gaseous SiI2 by ωB97M-V//PBE0-D3(BJ) => ground-spin-state multiplicity 1
wurtzite-phase ZnO(0001) ALD starting surface with 5.6 bridging hydroxyls (OH) per nm², reaction OH* + aniline → NHPh* + H2O (surface group's replacement), A = 1.08 nm² per surface cell by rev-vdW-DF2//r²SCAN+rVV10 (remark: not checked against measurements; the polar slab has an unscreened field; the product isn't quite the equation's) => net reaction energy including product desorption, from separated reactants to separated products 0.22 eV, reaction energy from separated reactants to adsorbed products, before desorption -1.12 eV, energy needed to release the adsorbed product into the gas phase 1.34 eV
N in place of one Si atom 0.6 Å below the Si-terminated hexagonal MoSi2(10-11) surface, optimized geometry has N off its nominal site by r²SCAN+rVV10 on rescaled rev-vdW-DF2 geometries (remark: the same calculation in rev-vdW-DF2 missed its lab check on pure metals; metastable, as a structure with a displaced host atom lies over 1 eV lower) => ΔE_sub (N from NH3(g) − 3/2 H2(g), Si to Si(s)) 1.99 eV, E_segr from a like site at 4.5 Å depth to this site (negative if exothermic) -1.95 eV
process Ti(NH)Cl4(a) → Ti(HCl)NCl3(a) at the N/Ti-terminated TiN(100) surface by RPBE//rev-vdW-DF2 (remark: this method puts whole depositions too far uphill) => reaction energy with each species adsorbed separately 1.32 eV
the reaction Ni(NO)* → Ni* + NO* on Si-terminated NiSi2(111) by rev-vdW-DF2 => transition-state Ni–N bond length for the bond being broken 2.65 Å, modulus of the imaginary harmonic frequency of the transition structure on a rigid slab 102 cm-1, q_Bader(ads) at the TS -1.83 e, zero-point energy correction to the forward activation energy -0.04 eV
3R-moly disulfide, interstitial Al atom by DFT-HSE06 (remark: a lower state may be missing; this method missed its lab check on levels) => zero-phonon energy for electron capture at a centre of charge +2 0.83 eV, Franck–Condon relaxation energy on electron trapping by the +2 charge state 0.03 eV, free-to-bound emission peak (radiative electron capture, initial q = +2) 0.80 eV, FWHM at 300 K of the luminescence from electron capture by a centre of charge +2 0.09 eV
monoclinic (P21/c) ZrO2 with Ga on 6.25% of the cation sites and F on 3.12% of the anion sites, stress-free, one quasi-random Zr30Ga2O62F2 cell by HSE06 on r²SCAN+rVV10 geometries (remark: not checked against measurements) => theoretical energy gap (counting any defect levels) 5.24 eV
Ta2N in P-31m, Co on Ta's site by DFT-r2SCAN (remark: not checked against measurements) => E_sol(Co), μ_Co = E_bulk(Co), μ_Ta = E_bulk(Ta) 2.32 eV
gas-phase reaction BiH2(SH) → BiH + H2S by transition-state theory on r²SCAN-D4//PBE0-D3(BJ) (remark: not checked against measurements; the products need a change of spin) => log10 of the first-order rate coefficient at the high-pressure limit, in s⁻¹, at 200 °C 0.5, log10 of the first-order rate coefficient at the high-pressure limit, in s⁻¹, at 300 °C 2.8, log10 of the first-order rate coefficient at the high-pressure limit, in s⁻¹, at 400 °C 4.4
m-hafnium(IV) oxide, Hf vacancy, charge state +1, total spin 1/2, approximate point group C1 by DFT-HSE06 (remark: a lower, rearranged state exists; the state is in doubt) => total hafnium spin population -0.03 electrons, total oxygen spin population 1.03 electrons
amorphous oxide of In and Zn in the atomic ratio 1:2, O atom (neighbours Zn at 1.88 Å (which has 3 O), In at 2.16 Å (5 O), In at 2.23 Å (6 O), In at 2.51 Å (6 O); 2.62 Å from the defect) at an O vacancy (charge +2; the missing O was bonded to 2 In and 2 Zn; nearest metals In at 2.2 Å, Zn at 2.3 Å, Zn at 2.4 Å, In at 2.6 Å and Zn at 3.4 Å) by HSE06 on r²SCAN geometries (remark: such values missed their lab check; a learned potential made the glass; includes a lasting rearrangement of the glass; the sign means little, as η is near 1) => ¹⁷O quadrupolar coupling constant C_Q -1.57 MHz, EFG tensor asymmetry 0.94
N_Se defect in freestanding single-layer 2H-WSe2 at −2% biaxial strain by DFT-HSE06 (remark: such sites, shapes and spins missed their lab check) => total magnetic moment (spin only) in charge state -1 0.0 Bohr magnetons, dNN(N–W), q = -1 1.99 Å, atomic charge of N by Bader partitioning, total charge -1 -1.33 e